Calculated properties

| Compound | Theory | Remark | Hole barrier from the lower sheet into the upper [eV] |
|---|---|---|---|
| 2D heterostructure ZrSeS/platinum diselenide | r²SCAN+rVV10 with HSE06 band edges | this method failed a lab check: barrier for holes | 0.340 |